{"formula": "LaZnCd", "sg": "No. 194", "xc": "DFT-LDA", "speed of sound (shear waves, polycrystal) [km s⁻¹]": 1.871, "Debye temperature from elastic constants [K]": 218.5}
{"formula": "Mg2CdHgZn2Te6", "sg": "No. 3", "case": "-1.2% equibiaxial strain in (001)", "xc": "r²SCAN", "mean atomic volume [Å3/atom]": 28.7}
{"formula": "SrHgF4", "sg": "No. 129", "case": "superlattice with 2/2 periodicity", "xc": "SevenNet-l3i5 (machine-learned potential)", "bulk elastic modulus [GPa]": 85}
{"formula": "zinc silicon nitride", "sg": "No. 156", "case": "uniaxially strained by +0.75% along [11-20]", "xc": "LAK", "calculated band gap E_g [eV]": 1.42}
{"formula": "α-NaFeO2-type SrHfN2", "case": "+2% equibiaxial strain in (0001)", "xc": "HSEsol", "calculated lowest direct band-gap energy E_dir [eV]": 1.760}
{"formula": "YSc2InN", "sg": "P4/mmm", "case": "+1.5% uniaxial strain along [110], other dimensions held", "xc": "HSE", "remark": "without LO-TO splitting", "highest phonon wavenumber at q = 0 (without LO–TO splitting) [cm-1]": 474}
{"formula": "CdZn2In2O6", "sg": "R3m", "case": "+3% biaxial strain in the (11-20) plane, other dimensions held", "xc": "GGA-PBEsol", "remark": "without LO-TO splitting", "highest phonon wavenumber at q = 0 (without LO–TO splitting) [cm-1]": 622}
{"formula": "CuGeNO", "sg": "No. 59", "xc": "RPA@r²SCAN", "formation energy [eV per atom]": -0.32}
{"formula": "LaSeO3F", "sg": "P-1", "case": "-3% uniaxial strain along [001]", "xc": "r²SCAN", "avg. transverse strain ε_T [%]": -0.978}
{"formula": "TiPdGe", "sg": "No. 189", "case": "uniaxially strained by -1% along [11-20]", "xc": "HSE", "calculated band gap E_g [eV]": 0.00}
{"formula": "BeCd3Se4", "sg": "No. 121", "xc": "r²SCAN+SOC", "calculated band gap E_g [eV]": 1.47}
{"formula": "Ti3C2N", "sg": "P-3m1", "case": "+2.4% uniaxial strain along [1-100], other dimensions held", "xc": "r²SCAN", "lowest optical phonon frequency at Γ (imaginary shown as negative) [cm-1]": 167.6}
{"formula": "Rh4Fe", "sg": "No. 87", "xc": "HSE", "remark": "not the ground state; without LO-TO splitting", "highest phonon wavenumber at q = 0 (without LO–TO splitting) [cm-1]": 239}
{"formula": "NiAl2", "sg": "No. 225", "xc": "HSE", "remark": "doubtful: it includes the strain energy of another functional's geometry", "formation energy [eV per atom]": -0.48}
{"formula": "Cd3Mg2STe4", "sg": "No. 160", "xc": "GGA-PBEsol", "mean atomic volume [Å3/atom]": 31.7}
{"formula": "Zr4Co4ZnAg", "sg": "C2/m", "xc": "DFT-LDA", "remark": "doubtful: it includes the strain energy of another functional's geometry", "alloy formation enthalpy from the Immm parent compounds Zr2Co2Ag and Zr2Co2Zn [meV per atom]": -6.193}
{"formula": "LaCo2BGe", "sg": "I4mm", "xc": "r²SCAN", "a [angstrom]": 3.725, "c [angstrom]": 11.00, "density ρ [g/cm3]": 7.400, "average nearest-neighbor distance ⟨d_NN⟩ [angstrom]": 2.272, "avg. distance from Ge to its 4 NNs [angstrom]": 2.303}
{"formula": "Ga7P4Sb3", "sg": "R3m", "xc": "PET-OMAD-S (machine-learned potential)", "second-order elastic constant C44 [GPa]": 29.95, "Poisson's ratio (Hill)": 0.275, "estimated Vickers hardness (empirical correlation) [GPa]": 5.069, "polycrystalline longitudinal sound velocity [km s⁻¹]": 4.681, "speed of sound (shear waves, polycrystal) [km s⁻¹]": 2.607, "Debye temperature from elastic constants [K]": 301.9}
{"formula": "V5RuGe2", "sg": "No. 115", "xc": "DFT-LDA", "calculated band gap E_g [eV]": 0.00}
{"formula": "NiCuAs2", "sg": "P-3m1", "xc": "r²SCAN", "N(E) within ~0.2 eV of E_F [states/eV per atom]": 0.341, "⟨v_F⟩ [10⁵ m/s]": 7.156}
{"formula": "Nb6RuAlC4", "sg": "No. 187", "xc": "GGA-PBEsol", "N(E) within ~0.4 eV of E_F [states/eV per atom]": 0.448, "isotropic shear modulus μ (Hill approximation) [GPa]": 95.80, "modulus of elasticity (Hill average) [GPa]": 253.0, "second-order elastic constant C11 [GPa]": 418.9, "second-order elastic constant C12 [GPa]": 119.0, "second-order elastic constant C13 [GPa]": 159.6}
{"formula": "Ni2TaAl3", "sg": "No. 65", "case": "with the lattice vectors of Ti2TaAl3", "xc": "HSE", "N(E) within ~0.2 eV of E_F [states/eV per atom]": 0.440}
{"formula": "La2GaSn", "sg": "No. 38", "xc": "GGA-PBEsol", "electrical resistivity at 300 K [micro-ohm cm]": 88.2}
{"formula": "BePb3S2Te2", "sg": "No. 160", "xc": "r²SCAN", "formation energy [eV per atom]": -0.42}